Simulation summary

When ordered Ge$_{0.3125}$Si$_{0.6875}$ (space group Cm) is calculated with r2SCAN, the vibrational free energy F$_{vib}$ at T = 50 K is 54 meV atom⁻¹, the vibrational free energy F$_{vib}$ at T = 100 K is 52 meV atom⁻¹, the vibrational free energy F$_{vib}$ at T = 200 K is 41 meV atom⁻¹, the vibrational free energy F$_{vib}$ at T = 298 K is 22 meV atom⁻¹, the vibrational free energy F$_{vib}$ at T = 600 K is -75 meV atom⁻¹ and the vibrational free energy F$_{vib}$ at T = 1000 K is -262 meV atom⁻¹.
When La$_6$MoO$_{12}$ (space group R-3) is calculated with r2SCAN, the average self-force constant of La is 199 N/m, the average self-force constant of Mo is 427 N/m and the average self-force constant of O is 142 N/m.
When BaO$_9$S$_3$ (space group P2$_1$) is calculated with r2SCAN (remark: signs depend on the cell's orientation), the SHG tensor component d$_{22}$ is -1.66 pm/V, the SHG tensor component d$_{23}$ is 0.73 pm/V, the SHG tensor component d$_{16}$ is -0.66 pm/V and the SHG tensor component d$_{14}$ is 0.01 pm/V.
We ran r2SCAN+rVV10 on Eu4As2O (space group I4/mmm) and found that its Eu RMS displacement per axis at 298 K is 0.114 angstrom, its As RMS displacement per axis at 298 K is 0.099 angstrom and its O RMS displacement per axis at 298 K is 0.130 angstrom.
We ran r2SCAN+rVV10 on In$_2$SeTe$_2$ (space group Cc) (at T = 300 K) and found that its median mean free path of heat carriers is 45 nm, its v$_{median}$ of heat-carrying phonons is 1.4 km/s and its median τ of heat-carrying phonons is 29 ps.
When holes in CuPt-ordered InGaAs2 (space group R3m) is calculated with r2SCAN + spin-orbit coupling (remark: The undoped crystal's own electrons and holes change the coefficient by 10 μV/K or more up to 10¹⁸ per cm³ at 300 K, up to 10¹⁹ at 600 K and up to 10¹⁹ at 900 K, and the second set's often at heavier doping and lower temperature too. Those values, of which some even have their sign reversed, hang on the gap, and on giving electrons and holes the same relaxation time. r2SCAN usually makes a gap too narrow. HSE06 gives these bands a gap of 0.38 eV), the (S²σ/τ)_max at T = 300 K is 6.8 ×10¹⁰ W/(m K² s), the (S²σ/τ)_max at T = 600 K is 24 ×10¹⁰ W/(m K² s) and the (S²σ/τ)_max at T = 900 K is 46 ×10¹⁰ W/(m K² s).
We ran r2SCAN on LaO$_9$V$_3$ (space group C222$_1$) (remark: signs depend on the cell's orientation) and found that its d14 coefficient is -9.7 pC/N, its d25 coefficient is -3.6 pC/N and its d36 coefficient is 3.6 pC/N.
We ran r2SCAN on Ba3ScIrO6 (space group R-3c) and found that its c$_v$ at 298 K is 0.307 kJ/(kg K).
We ran r2SCAN on tetragonal O$_4$PrV (space group I4$_1$/amd) (at T = 300 K) and found that its frequency at 50% cumulative lattice thermal conductivity is 62 1/cm and its frequency at 90% cumulative lattice thermal conductivity is 162 1/cm.
When pyrochlore Lu$_2$O$_7$V$_2$ is calculated with PBEsol+U, the electronic dielectric constant is 7.19, the ionic dielectric constant ε$_{ion}$ is 89.7, the refractive index is 2.68, the birefringence Δn is 0.000, the below-bandgap Fresnel reflectance is 0.209 and the electronic polarizability volume is 19.4 Å³ per formula unit.
We ran r2SCAN+rVV10 and PBEsol+U on AlCrS$_3$ (space group Cmc2$_1$) and found that its elastic constant C$_{44}$ is 8.2 GPa, its elastic constant C$_{55}$ is 47.6 GPa and its elastic constant C$_{66}$ is 15.5 GPa.
When CuHoS$_2$ (space group Pnma) is calculated with r2SCAN, the Ho RMS displacement per axis at 0 K is 0.035 angstrom, the Cu RMS displacement per axis at 0 K is 0.055 angstrom and the S RMS displacement per axis at 0 K is 0.050 angstrom.
When electrons in Nb2O5 (space group C2) is calculated with r2SCAN + spin-orbit coupling, the Seebeck coefficient at 300 K and a carrier concentration of 1e+18 cm⁻³ is -585 μV/K, the Seebeck coefficient at 300 K and a carrier concentration of 1e+19 cm⁻³ is -388 μV/K, the Seebeck coefficient at 300 K and a carrier concentration of 1e+20 cm⁻³ is -200 μV/K and the Seebeck coefficient at 300 K and a carrier concentration of 1e+21 cm⁻³ is -68 μV/K.
When conduction electrons in Dion–Jacobson Ca$_2$Nb$_3$O$_{10}$Rb is calculated with HSE06 + spin-orbit coupling, the Seebeck coefficient at 900 K and a carrier concentration of 1e+18 cm⁻³ is -560 μV/K, the Seebeck coefficient at 900 K and a carrier concentration of 1e+19 cm⁻³ is -363 μV/K, the Seebeck coefficient at 900 K and a carrier concentration of 1e+20 cm⁻³ is -183 μV/K and the Seebeck coefficient at 900 K and a carrier concentration of 1e+21 cm⁻³ is -60 μV/K.
When Ag$_2$Cl$_6$Te (space group R-3) is calculated with r2SCAN+rVV10, the average phonon frequency of the Ag atoms is 60 1/cm, the average phonon frequency of the Te atoms is 133 1/cm and the average phonon frequency of the Cl atoms is 149 1/cm.
When AsCuS$_2$ (space group Pnma) is calculated with r2SCAN + spin-orbit coupling (remark: The undoped crystal's own electrons and holes change the coefficient by 10 μV/K or more up to 10¹⁹ per cm³ at 600 K and up to 10²⁰ at 900 K, and the second set's often at heavier doping and lower temperature too. Those values, of which some even have their sign reversed, hang on the gap, and on giving electrons and holes the same relaxation time. r2SCAN usually makes a gap too narrow. HSE06 gives these bands a gap of 1.15 eV), the σ$_a$/τ (undoped, 300 K) is 0.00017 ×10¹⁸ per Ω m s, the σ$_a$/τ (undoped, 600 K) is 0.048 ×10¹⁸ per Ω m s, the σ$_a$/τ (undoped, 900 K) is 0.38 ×10¹⁸ per Ω m s, the undoped electrical conductivity over relaxation time along the b axis at 300 K is 0.0016 ×10¹⁸ per Ω m s, the undoped electrical conductivity over relaxation time along the b axis at 600 K is 0.40 ×10¹⁸ per Ω m s and the undoped electrical conductivity over relaxation time along the b axis at 900 K is 3.2 ×10¹⁸ per Ω m s.
When CuSn2As3 (space group Cc) (at 600 K) is calculated with r2SCAN+rVV10, the percentage ratio of third-order to harmonic forces under classical thermal sampling is 27, the percentage contribution of four-phonon processes to the scattering of heat-carrying phonons is 21 and the coherence contribution to lattice thermal conductivity in percent is 4.
We ran r2SCAN + spin-orbit coupling on Ba$_3$Cu$_2$Mg$_2$Sb$_4$ (space group P-3m1) (remark: The undoped crystal's own electrons and holes change the coefficient by 10 μV/K or more up to 10¹⁹ per cm³ at 600 K and up to 10¹⁹ at 900 K, and the second set's often at heavier doping and lower temperature too. Those values hang on the gap, and on giving electrons and holes the same relaxation time. r2SCAN usually makes a gap too narrow. HSE06 gives these bands a gap of 0.56 eV) and found that its undoped thermopower S at 300 K with relaxation time inversely proportional to the DOS is 465 μV/K, its undoped thermopower S at 600 K with relaxation time inversely proportional to the DOS is 241 μV/K and its undoped thermopower S at 900 K with relaxation time inversely proportional to the DOS is 168 μV/K.
We ran r2SCAN+U on Mg$_2$MoNbO$_6$ (space group R3) and found that its average phonon frequency of the Mg atoms is 315 1/cm, its average phonon frequency of the Nb atoms is 248 1/cm, its average phonon frequency of the Mo atoms is 229 1/cm and its average phonon frequency of the O atoms is 439 1/cm.
When Fe$_2$TaTe$_3$ (space group P2$_1$/m) (at T = 600 K) is calculated with r2SCAN+rVV10 (remark: metallic, and in good metals electrons carry most of the heat; the lattice part leaves out scattering by electrons, so may be too high), the κ$_L$ ∥ a (within one 100 nm grain) is 0.51 W m⁻¹ K⁻¹, the b-axis κ$_{ph}$ within one 100 nm crystallite is 1.5 W m⁻¹ K⁻¹ and the phonon thermal conductivity in the c direction inside one 100 nm grain is 0.85 W m⁻¹ K⁻¹.
When AlF$_4$Tl (space group I4/mcm) is calculated with r2SCAN (remark: has imaginary modes), the softest phonon mode frequency (negative if unstable) is -55 1/cm, the largest phonon frequency in the Brillouin zone is 762 1/cm and the maximum longitudinal phonon frequency at the Gamma point is 758 1/cm.
When BaCuF$_7$Fe (space group Cc) is calculated with r2SCAN+U and HSE06 (remark: signs depend on the cell's orientation), the e$_{11}$ is -0.14 C m⁻², the e$_{12}$ is -0.15 C m⁻², the e$_{13}$ is -0.11 C m⁻², the e$_{15}$ is 0.06 C m⁻², the e$_{24}$ is 0.05 C m⁻² and the e$_{26}$ is 0.06 C m⁻².
When LaMn2O5 (space group Pbam) is calculated with r2SCAN+U, the energy above the convex hull is 0.0 meV atom⁻¹ and the density ρ is 5.67 g/cm³.
When K$_2$O$_3$Ti (space group Cmcm) is calculated with r2SCAN (remark: without LO-TO splitting), the maximum zone-center phonon frequency (no LO-TO splitting) is 818 1/cm.